Computed values

Calculations on the reaction Ru(cymene)(tmm)* + O* → Ru(CH2C(CH)CH2)(cymene)* + OH* on Ru(0001) precovered with 7.5 O per nm² (1.59 nm² cell, cymene: p-cymene, tmm: trimethylenemethane) with harmonic transition-state theory on RPBE//rev-vdW-DF2 (remark: may be too fast, as any rise to the separated fragments isn't counted) yield a log10 of the forward rate constant in s⁻¹ (200 °C, per site at unit coverages) of 2.2, a log10 of the forward rate constant in s⁻¹ (300 °C, per site at unit coverages) of 4.1 and a log10 of the forward rate constant in s⁻¹ (400 °C, per site at unit coverages) of 5.4.
With harmonic transition-state theory on r²SCAN+rVV10//rev-vdW-DF2, we obtain for the reaction CHCCHCHCC* + O* → CCCHCHCC* + OH* on Rh(100) (remark: the same calculation in rev-vdW-DF2 missed its lab check on barriers) a log10 of the forward rate constant in s⁻¹ (200 °C, per site at unit coverages) of -1.6, a log10 of the forward rate constant in s⁻¹ (300 °C, per site at unit coverages) of 0.9, a log10 of the forward rate constant in s⁻¹ (400 °C, per site at unit coverages) of 2.7 and a log10 of the backward rate constant in s⁻¹ (300 °C, per site at unit coverages) of 1.3.
With harmonic transition-state theory on optB88-vdW//rev-vdW-DF2, we obtain for the reaction Ir(C2H4)2(Cp)* + O* → Ir(cyclo[CCHCHCHCH])(C2H4)2* + OH* on Ir(111) precovered with 5.0 O per nm² (1.61 nm² cell) (remark: the same calculation in rev-vdW-DF2 missed its lab check on clean surfaces' barriers; a lower path, on which other bonds change too, may exist; may be too fast, as any rise to the separated fragments isn't counted) a log10 of the forward rate constant in s⁻¹ (200 °C, per site at unit coverages) of 7.7, a log10 of the forward rate constant in s⁻¹ (300 °C, per site at unit coverages) of 8.6 and a log10 of the forward rate constant in s⁻¹ (400 °C, per site at unit coverages) of 9.2.